Ge4NiPt2 (space group R-3m), (11-20) face, 9.8 Å film
functional: DFT (PBEsol)
remark: doubtful: the cells may differ in a second way, such as a distortion that only some of them made, so their differences needn't come from the stated change
work function: 4.82 eV